Computed values

| Compound | Functional | Remark | low-frequency dielectric constant |
|---|---|---|---|
| amorphous Ge7Se69Te24 | r²SCAN | a learned potential made the glass | 12.087 |